TaWSe4 [Pmma], neutral W-on-Se antisite (next to 2 Ta and 1 W), 24-atom cell by r2SCAN meta-GGA => density of states within about 0.4 eV of the Fermi level 0.292 states/eV per atom
Co₇Ti₄Ge₆ [Im-3m], zirconium atom occupying a titanium lattice site, 1 in 8 by SG4 => density of states within about 0.4 eV of the Fermi level 0.744 states/eV per atom
Nb₅Ba₂O₉ [P4/mmm], antimony atom occupying a niobium lattice site (5-fold site), 1 in 10 by HSE06 hybrid DFT => density of states within about 0.4 eV of the Fermi level 0.160 states/eV per atom
Ni13Cu3 [Amm2], Li substituting for Ni (site 2 of 7), 1 in 26 by r2SCAN meta-GGA => density of states within about 0.4 eV of the Fermi level 1.054 states/eV per atom, spin polarisation near the Fermi level -70.63 %, net spin moment of the cell 16.12 μB, largest spin moment on one atom 0.765 μB